Calculated properties

- non-crystalline AlZnSiOx (Al:Zn:Si = 39:37:24): r2SCAN+rVV10 (remark: a learned potential made the glass) density 3.636 g/cm³, Young's modulus 104.473 GPa, mean coordination of the cations 4.252, mean bond length 1.828 Å, formation energy -2.640 eV/atom
- non-crystalline Si-Al-O-N (cation ratio Si:Al = 91:9, N/(N+O) = 0.73): r2SCAN+rVV10 (remark: a learned potential made the glass) density 2.96 g/cm³
- non-crystalline In–Sb–Te (14 at.% In, 10 at.% Sb and 76 at.% Te): r2SCAN+rVV10 (remark: a learned potential made the glass) density 5.80 g/cm³
- non-crystalline Ge–Se–S (14 at.% Ge, 65 at.% Se and 21 at.% S): r2SCAN+rVV10 (remark: a learned potential made the glass) density 3.726 g/cm³, Young's modulus 10.645 GPa, mean coordination 2.280, mean bond length 2.318 Å, formation energy -0.040 eV/atom
- non-crystalline La-Si-Y-O-N (cation ratio La:Si:Y = 48:40:12, N/(N+O) = 0.28): a learned potential density 5.027 g/cm³, number density 67.578 atoms/nm³, mean coordination of the cations 5.763
- non-crystalline TaTiNbOx (Ta:Ti:Nb = 56:37:7): r2SCAN+rVV10 (remark: a learned potential made the glass) density 6.20 g/cm³
- amorphous Zr66Pd21N13: r2SCAN (remark: a learned potential made the glass) density 7.357 g/cm³, mean coordination 11.533, mean bond length 2.996 Å, formation energy -0.665 eV/atom
- non-crystalline SiPLaOx (Si:P:La = 60:26:14): r2SCAN+rVV10 (remark: a learned potential made the glass) density 2.870 g/cm³, Young's modulus 55.726 GPa, mean coordination of the cations 4.352, mean bond length 1.773 Å, formation energy -2.902 eV/atom
- a-Co–Fe–B (64 at.% Co, 19 at.% Fe and 17 at.% B): r2SCAN (remark: a learned potential made the glass) density 8.203 g/cm³, mean coordination 12.375, mean bond length 2.441 Å, formation energy 0.026 eV/atom
- amorphous Ti82La18 oxide: r2SCAN+rVV10 (remark: a learned potential made the glass) density 4.54 g/cm³
- non-crystalline HfLuOx (Hf:Lu = 75:25): r2SCAN+rVV10 (remark: a learned potential made the glass) density 9.40 g/cm³
- non-crystalline LaAlSiOx (La:Al:Si = 62:22:16): a learned potential density 5.117 g/cm³, number density 65.261 atoms/nm³, mean coordination of the cations 5.896
- non-crystalline Zn-Sn-O (cation ratio Zn:Sn = 75:25): r2SCAN+rVV10 (remark: a learned potential made the glass) density 5.887 g/cm³, Young's modulus 100.898 GPa, mean coordination of the cations 4.640, mean bond length 2.016 Å, formation energy -1.613 eV/atom
- non-crystalline AlBTiOx (Al:B:Ti = 72:20:8): r2SCAN+rVV10 (remark: a learned potential made the glass) density 3.026 g/cm³, Young's modulus 133.493 GPa, mean coordination of the cations 4.379, mean bond length 1.760 Å, formation energy -3.080 eV/atom
- non-crystalline Si-B-O-N (cation ratio Si:B = 88:12, N/(N+O) = 0.85): r2SCAN+rVV10 (remark: a learned potential made the glass) density 2.893 g/cm³, Young's modulus 224.265 GPa, mean coordination of the cations 3.884, mean bond length 1.703 Å, formation energy -1.269 eV/atom
- amorphous Al73Hf27 oxynitride with 17% N: r2SCAN+rVV10 (remark: a learned potential made the glass) density 5.29 g/cm³